DFT results

fluorinated (110) facet of rutile-phase TiO₂ bearing 5.2 terminally bonded and 5.2 bridge-bonded fluorine atoms per nm², etch step *TiF2 + HF(g) → *TiF2-F + H (on 1 O) (HF splitting its H-F bond), initial bonds (Å) of one Ti at the site: O 1.86, O 1.90, O 1.90, O 2.02, F 1.97, F 1.97, cell area (nm²): 1.15 / ωB97M-V//r2SCAN+rVV10 (remark: not checked against measurements; other bonds change too; sensitive to the slab's thickness; the surface is metastable, as it has a lower form) / energy of the same dissociation (from the separated reactants to its lowest product found, which may be bonded otherwise than in the equation) -1.05 eV
clean a-InGaZnO₄, etch step HF(g) → F (on 1 Ga) + H (on 1 O) (HF splitting its H-F bond, starting over Ga and O), 1.16 nm² surface cell / r2SCAN+rVV10 (remark: not checked against measurements; one patch of a glass that a learned potential made; other bonds change too) / energy of the same dissociation (from the separated reactants to its lowest product found, which may be bonded otherwise than in the equation) -1.96 eV
(100)-oriented NiO with a clean surface, etch step HF(g) → HF (on 1 Ni) (HF splitting its H-F bond, starting over Ni and O), 1.38 nm² surface cell / r2SCAN+rVV10 (remark: not checked against measurements; no Hubbard U) / energy of the same dissociation (from the separated reactants to its lowest product found, which may be bonded otherwise than in the equation) -0.73 eV